Simulation summary

According to AM05, alpha-Sr3(PO4)2 (R-3m, rhombohedral) has a second-order elastic constant C33 of 180 GPa, a second-order elastic constant C44 of 39.9 GPa and a second-order elastic constant C66 of 40.4 GPa. At the DFT (PBE) level, Cu6Sn5 (C2/c, monoclinic) shows a second-order elastic constant C33 of 126 GPa, a second-order elastic constant C44 of 29.7 GPa and a second-order elastic constant C66 of 34.5 GPa. According to DFT (PBEsol), rock-salt SrO (Fm-3m) has a second-order elastic constant C33 of 184 GPa, a second-order elastic constant C44 of 54.8 GPa and a second-order elastic constant C66 of 54.8 GPa. As measured, it has a C44 of 56 GPa (NaCl type, single crystal, 298 K, adiabatic). According to vdW-DF2, Be4B (P4/nmm, tetragonal) has a second-order elastic constant C33 of 314 GPa, a second-order elastic constant C44 of 172 GPa and a second-order elastic constant C66 of 105 GPa.